With hybrid DFT (HSE06), we obtain for a Mg dopant on a B site in hexagonal boron nitride (net spin 1 μB at charge 0 and 0 μB at charge -1) (remark: it has rearranged away from the named sites; such values missed their lab check) a Franck–Condon energy E_FC in final charge state 0, from the ground-state geometry of initial charge state -1 of 0.57 eV, a Huang–Rhys factor for lattice relaxation after the charge-state change -1 → 0, evaluated in charge state 0 of 14, a ħΩ (charge 0, 0/-1 configuration coordinate) of 35 meV, a Franck–Condon energy E_FC in final charge state -1, from the ground-state geometry of initial charge state 0 of 0.66 eV, a Huang–Rhys factor for lattice relaxation after the charge-state change 0 → -1, evaluated in charge state -1 of 16 and a ħΩ (charge -1, 0/-1 configuration coordinate) of 34 meV.
Calculations on C in place of Si close to the boundary between the SiO2 film and the 4H-SiC(1-100) substrate (1.3 Å into the 4H-SiC from interface 2, at a site bonded to 3 C + 1 O) with hybrid DFT (HSE06) (remark: one site in one model) yield a total spin magnetization in charge state 0 of 0.00 μ_B, a nearest-neighbor distance of the C atom, to O, charge state 0 of 1.435 angstrom and an IAO partial charge on C (charge state 0) of 0.28 e.
Calculations on the aqueous cleavage of the Si-N bond of SiF3-N(CH3)SiH3 (a cluster model of SiCN) by water (helped by H3PO4) (3 further explicit waters, etchant at 1 mol/L, associative path) with ωB97M-V/SMD//B3LYP-D4 (remark: this method missed its lab check) yield a G_rel of the 3rd intermediate (adduct, T = 25 °C, zero at isolated reactants) of -43.9 kJ mol⁻¹, a ΔG‡ of TS4 measured from the separated reactants at 25 °C (Si–O scission and H transfer) of 4.4 kJ mol⁻¹, a ΔG(separated reactants → adduct Int4) at 25 °C of -17.6 kJ mol⁻¹ and a ΔG_PC relative to isolated reactants (T = 25 °C) of -35.7 kJ mol⁻¹.
With harmonic transition-state theory on RPBE//rev-vdW-DF2, we obtain for HF(ads) → F(ads) + H(ads) on TaSi2(10-12) (Si termination) with 19.6 F nm⁻² preadsorbed (1.53 nm² cell) (remark: the layer has a lower arrangement that the search missed; the surface itself rearranges; counts from the reactant's rearranged layer; the top may be too high, as its layer is in a higher form than the reactant's; may include a further rebuilding of the surface; a lower path, on which other bonds change too, may exist) a log10 of the reactive sticking probability at 300 °C, assuming no blocking by the layer of -22.3.